DFT results

[r2SCAN + transition-state theory with a kT/h prefactor] threefold-coordinated As with a dangling bond (bonded to one Al, one Ga and one In) near the interface of Al₂O₃ on As-terminated (001) In₀.₅Ga₀.₅As, 1.0 Å into the In0.5Ga0.5As from interface 2, the lower As-terminated (001) face of In0.5Ga0.5As against Al2O3, total charge +1, reaction: As-H + H in a bond of the channel → bare As + H2 (remark: one path at one site in one model; the bonds that change differ from those named; more than one step, with one saddle converged; not checked against measurements): log10 of the zero-point-corrected forward rate per second (at 125 °C) = -11.6, log10 of the zero-point-corrected forward rate per second (at 400 °C) = -1.3, log10 of the zero-point-corrected reverse rate per second (at 125 °C) = 4.0, log10 of the zero-point-corrected reverse rate per second (at 400 °C) = 7.9